1. GaSc3Zn2 in P-3m1: HSEsol+SOC minimum optical phonon frequency ω_min at the Γ point (imaginary modes negative) 108.0 cm-1
2. AsCoPd in F-43m, in the RuPdAs lattice: HSE spin polarisation near the Fermi level -8.07 %, largest single-site spin moment (m_max) 1.848 Bohr magnetons
3. Pd3Ta in R-3m: LAK D(E) averaged from about 0.4 eV below to about 0.4 eV above EF 1.288 states/eV per atom
4. InS6Sc3 in R3: HSE calculated Eg 2.43 eV